According to r²SCAN+rVV10 and r²SCAN, Cs3Sb2Br9 (P-3m1) has a binding energy E<sub>pol</sub> of a hole polaron of 104 meV.